Calculations on the reaction Ge-S + HBr → Ge-Br + H-S of one molecule with one Ge-S bond in GeS2 in non-crystalline form (at one 2.35 Å bond picked for a low transition state, with the attacked Ge bonded to 2 S, and the leaving S to 2 Ge at an angle of 83° to the bond) with r2SCAN on r2SCAN+rVV10 geometries (remark: the same calculation in r2SCAN+rVV10 missed its lab check on reaction energies; a learned potential made the glass) yield a reaction energy relative to the gas-phase molecule and the pristine glass (negative = exothermic) of -0.57 eV. Calculations on the step SiH4* + F* → SiH3* + HF* on Mo(321) with a preadsorbed F coverage of 10.8 nm⁻² (1.11 nm² cell) with RPBE//rev-vdW-DF2 (remark: the layer rearranges into a higher form than its reference, and a lower one may exist) yield a reverse activation energy relative to the separately adsorbed products of 1.29 eV. With LDA on r2SCAN+rVV10 geometries, we obtain for a zero-bias junction of FE Hf0.5Zr0.5O2(001) (Pca2_1) with Ti-terminated TiN(111) on both sides (8 cation planes thick, ordered alloy, rock-salt TiN strained to fit the film, abrupt single-domain model, polarization counted from cubic fluorite, with Ta in place of all the outermost cations and 1/2 O added for each outermost cation at its top interface, at the top electrode) (remark: the same calculation in r2SCAN+rVV10 missed its lab check; includes any change in the interface's bonding) a ferroelectric modulation of the electron barrier height (polarisation away from minus towards the electrode) of 0.16 eV. With r2SCAN+rVV10, we obtain for AlN (wurtzite), Ca content 16.7% and Hf content 16.7% of cation sites ((0001) film at +1% biaxial strain, one quasi-random Al32Ca8Hf8N48 cell, lowest unconstrained path found for polarization reversal in 48 formula units) (remark: not checked against measurements) a polarization reversal barrier of 45.0 meV per formula unit. With optB88-vdW//rev-vdW-DF2, we obtain for HCOO adsorbed on Ru(0001) precovered with 1.3 dmbd per nm² (1.59 nm² cell, dmbd: 2,3-dimethylbutadiene) (remark: the same calculation in rev-vdW-DF2 missed its lab check on clean surfaces; the clean surface's cell may differ in width) a ΔE_ads relative to the clean surface (positive = weaker adsorption) of -0.11 eV. Calculations on the breakup of surface-bound HfNF into an adsorbed HfN fragment and one fluorine adatom on the hafnium/nitrogen-terminated (100) face of HfN with RPBE//rev-vdW-DF2 (remark: this method puts whole depositions too far uphill) yield a ΔE_r (each adsorbed species calculated separately) of 0.26 eV. With rev-vdW-DF2, we obtain for the conversion of adsorbed CHCHCCH(O)CH2CH2CC and adsorbed oxygen into adsorbed CCHCCH(O)CH2CH2CC and adsorbed OH on Ir(100) (remark: not checked against measurements) a ΔE_r (each adsorbed species calculated separately) of 0.30 eV. Calculations on Nb_C in C in Fd-3m, No. 227 (charge -1, 2 unpaired electrons) with r2SCAN + T-matrix (remark: not checked against measurements; leaves out scattering by the defect's spin or reorientation) yield a lowest resonance frequency in phonon scattering from the phase shifts, including broad resonances of 5.2 THz. With harmonic transition-state theory on rev-vdW-DF2, we obtain for the reaction CHC(CH)O* → CHCO* + CH* on Al/Ru-terminated RuAl(110) (remark: this method missed its lab check on barriers) a log10 of the forward rate constant in s⁻¹ at 200 °C of 9.3, a log10 of the forward rate constant in s⁻¹ at 300 °C of 10.1, a log10 of the forward rate constant in s⁻¹ at 400 °C of 10.6 and a log10 of the backward rate constant in site⁻¹ s⁻¹ at 300 °C and unit coverages of 3.8. With HSE06 hybrid DFT, we obtain for the (Ca_Al + Zr_Al) complex in sapphire (Al2O3) (in its lowest form at each charge) (remark: not checked against measurements) a hydrostatic strain-induced shift in formation energy for charge state q = 0 at ΔV/V = -1.5% of 553 meV, a hydrostatic strain-induced shift in formation energy for charge state q = 0 at ΔV/V = +1.5% of -539 meV, a change in defect formation energy at -2% biaxial strain in the (001) plane for charge state 0 of 1410 meV, a change in defect formation energy at +2% biaxial strain in the (001) plane for charge state 0 of -1334 meV, a change in defect formation energy at -1% strain under uniaxial stress along [100] for charge state 0, most favorable orientation of 240 meV and a change in defect formation energy at +1% strain under uniaxial stress along [100] for charge state 0, most favorable orientation of -240 meV. Calculations on the reaction TiBr4* + H* → TiBr3* + HBr* on Si-terminated C54-TiSi2(111) precovered with 17.6 H per nm² (1.36 nm² cell) with harmonic transition-state theory on r2SCAN+rVV10//rev-vdW-DF2 (remark: the same calculation in rev-vdW-DF2 missed its lab check on clean surfaces' barriers; the surface itself rearranges; an adsorbed state may be short-lived; the layer has a lower arrangement that the search missed; the barrier may be too high, as the path starts above the reactants' lowest state; the layer rearranges into a higher form than its reference, and a lower one may exist; the search may have missed a lower arrangement of the layer; may include a further rebuilding of the surface; the path's real top is probably higher; only an estimate, as no saddle converged; may be too fast, as any rise to the separated fragments isn't counted) yield a log10 k_fwd (s⁻¹ per site, unit coverages) at 200 °C of -12.9, a log10 k_fwd (s⁻¹ per site, unit coverages) at 300 °C of -8.4 and a log10 k_fwd (s⁻¹ per site, unit coverages) at 400 °C of -5.2. Calculations on an O atom (neighbours Zn at 1.95 Å (which has 4 O), In at 2.11 Å (5 O), In at 2.15 Å (5 O); 2.57 Å from the defect) at interstitial H (charge -1; as H on metal; nearest metals In at 1.8 Å, In at 2.3 Å, In at 2.7 Å, In at 3.0 Å and Ga at 3.2 Å) in amorphous In-Ga-Zn oxide (In:Ga:Zn = 3:1:1) with r2SCAN ΔSCF (remark: not checked against measurements; a learned potential made the glass; usually not the lowest form at this charge; without the cell's charged background, about 0.2 eV higher per unit of positive charge) yield an O 1s core-level binding energy shift relative to the O average in the defect-free film of -0.68 eV. With HSE06-D3(BJ)//r2SCAN+rVV10 with a ωB97M-V cluster correction, we obtain for the etch step (*Si)(*SiH)2Si(CH3) + HF(g) → (*Si)(*SiH)SiF(CH3) + *SiH2 (HF breaking the Si-Si chain bond) on Si(110), with one H on each top Si atom (1.25 nm² cell) (remark: not checked against measurements) an energy change on adsorption of the intact reactant (negative if bound) of -0.15 eV and a product energy minus the sum of the isolated reactant energies of 0.13 eV. With binary-encounter-Bethe (BEB) theory on G0W0 levels//ωB97X-D3(BJ), we obtain for gaseous B(CH2Ph)Cl2 (name: (benzyl)dichloroborane) (remark: not checked against measurements) a total electron-impact ionization cross section Q_ion(10 eV) of 0.274 Å², a total electron-impact ionization cross section Q_ion(12 eV) of 1.03 Å², a total electron-impact ionization cross section Q_ion(15 eV) of 3.75 Å², a total electron-impact ionization cross section Q_ion(20 eV) of 9.40 Å², a total electron-impact ionization cross section Q_ion(30 eV) of 17.5 Å² and a total electron-impact ionization cross section Q_ion(50 eV) of 23.9 Å². Calculations on the reaction In-O + CH3OH → In-OCH3 + H-O of one molecule with one In-O bond in In2O3 in non-crystalline form (at one 2.12 Å bond picked for a low product, with the attacked In bonded to 6 O, and the leaving O to 4 In at angles of 94°, 94° and 115° to the bond) with rev-vdW-DF2 on r2SCAN+rVV10 geometries (remark: the same calculation in r2SCAN+rVV10 missed its lab check on reaction energies; a learned potential made the glass; other bonds change too; the search is unsure in glasses with a metal; the molecule splits at another bond first; the attacked bond doesn't fully break) yield a reaction energy relative to the gas-phase molecule and the pristine glass (negative = exothermic) of 1.12 eV. Calculations on a Ge vacancy near the interface of pseudomorphic Si on Si0.75Ge0.25(001) (7.5 Å into the Si0.75Ge0.25 from interface 1, at a site bonded to 2 Ge + 2 Si) with HSE06 hybrid DFT (remark: one site in one model; includes a wider rearrangement of the stack; this method missed its lab check) yield an E(0/-1) − E_V, with E_V of Si of 0.65 eV and a trap depth below the Si conduction band, 0/-1 transition of 0.33 eV. With RPBE ΔSCF on r2SCAN+rVV10 geometries, we obtain for a C atom (in C8H13Pt; bonded to 3 H and Pt, and to 2 Ta of the surface) of reacted Pt(MeCp)Me3 (split into C8H13Pt (on Ta) and CH3 (on Ta)) on bare Ta(110) slab (coverage 0.81 per nm²) (remark: its lab check passed, but had no case like this; other products may be lower) a BE(C 1s) relative to the Fermi edge with single-line experimental calibration of 284.07 eV. Calculations on an ordered monolayer of the aminosilane C12H29NSi (O-H* + R-SiMe2(NMe2) → O-SiMe2R* + HNMe2, R = octyl) on hydroxylated wurtzite ZnO(0001), with 5.6 bridging OH per nm² (2.77 molecules per nm², 1 per cell) with BEEF-vdW on rev-vdW-DF2 geometries (remark: this kind of calculation missed its lab check; the polar slab has an unscreened field; such changes were mostly too negative) yield a work function shift relative to the uncoated surface, from the vacuum potential step in the absence of band bending of 0.79 eV. Calculations on Mn on Ga's site next to a vacancy of Ga in wurtzite GaN in P63mc (charge 0, spin 5/2, about Cs symmetry, nucleus: Ga with 4 N at 1.93 to 1.95 Å, 4.51 Å from the atom with the most spin, mean of 2 alike) with PBEsol on HSE06 geometries (remark: may be spin-contaminated; not a gapped ground state in this method; the isotropic part lacks core polarization) yield a gallium-69 contact hyperfine constant of -16.2 MHz and a b(⁶⁹Ga) (axial hf term, A∥ = a + 2b) of -0.30 MHz. With PBEsol on HSE06 geometries, we obtain for the (Ti_Hf + H_i) complex in o-HfO2 in Pca2_1, No. 29 (charge 0, spin 1/2, about C1 symmetry, nucleus: Ti with 7 O at 2.08 to 2.34 Å and 1 H at 2.30 Å, part of the defect and with the most spin) (remark: transition-metal guests' couplings missed their lab check; the electron may be partly the host's own; the orbital term is left out, and may be large) a dipolar hyperfine constant T for ⁴⁷Ti (A∥ = a_iso + 2T) of 15.6 MHz. With r2SCAN meta-GGA, we obtain for an O atom (bonded to 3 In and 1 Ga; 3.20 Å from the defect) at an O vacancy holding one H (charge +1; as H on metal; the missing O was bonded to 2 In and 1 Ga; nearest metals In at 1.9 Å, Ga at 2.0 Å, In at 2.5 Å, In at 3.4 Å and In at 3.4 Å) in amorphous In-Ga oxide (In:Ga = 2:1) (remark: not checked against measurements; a learned potential made the glass; without the cell's charged background, about 0.2 eV higher per unit of positive charge; with the core hole its sign may differ) an initial-state contribution to the O 1s binding energy shift from the average over O atoms in the defect-free film of 0.34 eV and an initial-state chemical shift of the O 1s XPS binding energy from the same atom's defect-free value of 0.20 eV. Calculations on N on P's site next to P on In's site in zinc-blende InP in F-43m (charge +1, spin 1/2, about C3v symmetry, nucleus: N with 3 In at 2.21 Å, part of the defect and with the most spin) with HSE06 hybrid DFT (remark: this charge is never the stable one) yield a ¹⁴N Fermi contact hyperfine constant of 36.3 MHz, a ¹⁴N anisotropic hyperfine constant b (A∥ = a + 2b) of 37.8 MHz, a C_Q(¹⁴N) of 2.82 MHz, a quadrupole asymmetry parameter of 0.00, a ∫(ρ↑ − ρ↓) dV over the atom's Voronoi cell of 0.874 electrons and a local s-channel spin population (PAW-sphere projection) of 0.024 electrons. With optB88-vdW//rev-vdW-DF2, we obtain for AlH2Cp adsorbed on Al-terminated NiAl(100) (remark: the same calculation in rev-vdW-DF2 missed its lab check; an adsorbate's ring lies on the surface, and has nearly left its metal) a formation energy (against AlH2Cp(g)) of -3.45 eV and a formation energy, ΔE_form, using solid Al, CH4 gas and H2 gas as references of 2.96 eV. With HSE06 hybrid DFT, we obtain for interstitial Fe in Zn4SeS3 in P-43m (an ordered alloy) (remark: a lower state may be missing; this method missed its lab check on levels) a PL band width W(300 K) for electron capture by the +2 state of 0.34 eV. Calculations on GaP (F-43m) with a substitutional zinc concentration of 1.5×10²¹ cm⁻³ (6.25% of the gallium sublattice) (periodic array of neutral dopants, at the undoped r2SCAN lattice, no spin-orbit coupling) with r2SCAN meta-GGA (remark: not checked against measurements) yield a band velocity at the Fermi surface normalized to the undoped band's (corrected for the dopant array's band folding) of 0.99, a retained spectral weight (unfolded band, Fermi surface) of 86 %, a fraction of the band's weight on zinc at the Fermi surface of 4.8 % and a contribution of the replaced host atom to the band at the Fermi surface before doping of 1.8 %. Calculations on AlN (wurtzite), Be content 8.33% and Ti content 8.33% of cation sites (stress-free, one quasi-random Al40Be4Ti4N48 cell, lowest unconstrained path found for polarization reversal in 48 formula units) with r2SCAN meta-GGA (remark: not checked against measurements) yield a polarization reversal barrier of 71.7 meV per formula unit. With ωB97M-V/SMD//B3LYP-D4, we obtain for the aqueous SiF3-OSiH3 + OH⁻ reaction (Si–O cleavage, SiO2 cluster model) (1 further explicit water, etchant at 1 mol/L, associative path) (remark: this method missed its lab check; with so few waters the separated reactants lie too high, so the etchant seems too reactive) a Gibbs free energy of the reactant complex relative to the separated reactants at 25 °C of 27.5 kJ mol⁻¹, a G(adduct intermediate) − G(separated reactants) at 25 °C of -111.1 kJ mol⁻¹, a free energy of the second transition state (Si–O bond breaking and hydrogen transfer) with respect to the isolated reactants at 25 °C of -25.0 kJ mol⁻¹ and a free energy of the product complex with respect to the isolated reactants at 25 °C of -99.8 kJ mol⁻¹. With PBEsol ΔSCF on HSE06 geometries, we obtain for an O atom (bonded to 4 La at 2.35 to 2.54 Å; 2.4 Å from the defect's centre; 3.1 Å into the amorphous La2O3 from the interface) at an O vacancy (charge +2; 3.5 Å into the amorphous La2O3 from the interface) in a stack of a-La2O3-coated a-HfO2 (remark: atoms' shifts narrowly missed their lab check; one small model of the interface; includes a wider rearrangement of the stack) a ΔE_B(O 1s) referenced to the average line position inside the a-La2O3 layer without the defect of 0.26 eV, an initial-state part of ΔE_B(O 1s) w.r.t. the mean E_B of interior sites in amorphous La2O3 with the defect absent of 0.30 eV and a final-state term in ΔE_B(O 1s), taking the interior mean of the defect-free amorphous La2O3 as zero of -0.04 eV. With harmonic transition-state theory on RPBE//rev-vdW-DF2, we obtain for SiHCl3(ads) → SiCl3(ads) + H(ads) on Si-terminated CoSi2(111), iPr-dad-precovered at 0.7 nm⁻² (1.49 nm² cell, iPr-dad: 1,4-diisopropyl-1,4-diazabutadiene) (remark: DFT didn't follow the whole path; may be too fast, as any rise to the separated fragments isn't counted) a log10 γ (reaction probability per gas-phase collision with the surface, no blocking by the layer, 300 °C) of -11.9. Calculations on h-BN-like Zn0.67Mg0.33O with 4.17% Ga and 2.08% compensating vacancies on the cation sublattice, constrained to be planar (stress-free, one quasi-random Zn29Mg16Ga2O48 cell) with r2SCAN+rVV10 yield an effective coordination number of oxygen of 4.6 and an average bond length of O of 2.025 Å. With HISS, we obtain for the (C_Si + V_Si) complex in 4H-SiC (on the hexagonal site of Si and the quasi-cubic site of Si, net spin 2 μB at charge 0 and 3 μB at charge -1, in a metastable form at charge 0) (remark: may be a broken-symmetry spin state; the spin is unsure) a configuration-coordinate difference ΔQ between the q = 0 and q = -1 equilibrium geometries of 0.68 amu^½ Å and a largest shift in atomic position between the relaxed 0 and -1 charge states of 0.08 Å. Calculations on H elimination from adsorbed cyclo[CH(SiH2)CHCHCHCH] to cyclo[CH(SiH)CHCHCHCH]* and H* on the tetragonal MoSi2(110) surface terminated by both Mo and Si with r2SCAN+rVV10//rev-vdW-DF2 (remark: not checked against measurements) yield a ΔE_r (each adsorbed species calculated separately) of 0.21 eV.